## SrPd$_{5}$ in P6/mmm
DFT (PBE) results
remark: doubtful
DOS at E$_{F}$: 0.896 states/eV per atom

## Mn3Co3AsSbP in P-6
r2SCAN meta-GGA results
DOS at E$_{F}$: 0.468 states/eV per atom
spin polarization near the Fermi level: 16.03 %
max. atomic spin moment m$_{s}$: 3.436 μ_B

## NiAg in P-6m2
DFT (PBE) results
DOS at E$_{F}$: 0.990 states/eV per atom
average v$_{F}$: 3.090 10⁵ m/s

## Cs$_{2}$CrCl$_{4}$ in I4/mmm
DFT (PBEsol) results
DOS at E$_{F}$: 0.122 states/eV per atom
spin polarization near the Fermi level: 100 %
max. atomic spin moment m$_{s}$: 3.627 μ_B

## La$_{2}$TiInO$_{6}$ in P4/mmm
DFT (PBEsol) results
DOS at E$_{F}$: 0.509 states/eV per atom

## InAlC in F-43m
optB88-vdW results
DOS at E$_{F}$: 0.297 states/eV per atom

## HfMoP in P-62m
DFT (PBE) results
DOS at E$_{F}$: 0.388 states/eV per atom

## LaYPt$_{4}$Ge$_{4}$ in P4mm, on the lattice of LaYPt4Si4
r2SCAN meta-GGA results
DOS at E$_{F}$: 0.513 states/eV per atom